Simulation summary

Within r2SCAN, TbZnPO (space group R-3m) (remark: 4f levels left out) is found to have a computed E_gap of 1.53 eV.
Within HSE06, In2SiF6 (space group P-3m1, #164) is found to have a computed E_gap of 4.82 eV.
Within HSE06, TiNiGe (space group Pnma) is found to have a computed E_gap of 0.00 eV.
Ho2Te3 (space group Fddd, #70) was studied in HSE06 (remark: 4f levels left out), where its computed E_gap equals 1.07 eV.
Within HSE06, Cu2PbRbF8 (space group I-4, #82) is found to have a computed E_gap of 0.10 eV.
CrFeTlS3 (space group P21/m, #11) was studied in HSE06, where its computed E_gap equals 0.21 eV.
HfCa6O8 (space group Fm-3m, #225) was studied in HSE06, where its computed E_gap equals 5.85 eV.
Within HSE06, Y3RhGe2 (space group Pnma) is found to have a computed E_gap of 0.00 eV.